[SCAN] L12 Ir3Sc (Pm-3m), at 2 GPa: atomic volume = 14.4 Å^3/atom